| formula | case | method | remark | change from the bulk in the spacing between cation layers 1 and 2 (counted from the surface, mean of both faces) [%] | change from the bulk in the spacing between cation layers 2 and 3 (counted from the surface, mean of both faces) [%] | change from the bulk in the spacing between cation layers 3 and 4 (counted from the surface, mean of both faces) [%] | change from the bulk in the spacing between cation layers 4 and 5 (counted from the surface, mean of both faces) [%] |
|---|---|---|---|---|---|---|---|
| freestanding (100)-oriented tetragonal Hf₀.₅Zr₀.₅O₂ (P42/nmc) thin film with a thickness of 8 cation layers | indexing cell: 3.6 × 3.6 × 5.2 Å, cation order: alternating Hf/Zr planes, biaxial strain: +1.5%, adsorbates: none | r2SCAN+rVV10 | this method missed its lab check; the film left that phase as it relaxed, and what it became depends on the search | -37.0 | 40.5 | -28.5 | 34.7 |
| a free-standing (100) film of 8 cation layers cut from tetragonal (P42/nmc) HfO2 | indexed on a 3.6 × 3.6 × 5.2 Å cell, with 1 × (O replaced by 2 Cl) on each face per 37 Å² cell | r2SCAN+rVV10 | not checked against measurements; it may have no barrier to the lower form; only metastable | -11.5 | 5.8 | 0.2 | -0.4 |
| vacuum-separated ZrO₂ (1̄01) slab containing 8 cation layers and constructed from the monoclinic structure (space group P21/c) | bare 2×1 slab | r2SCAN+rVV10 | this method missed its lab check | -12.3 | -5.8 | 1.2 | -3.5 |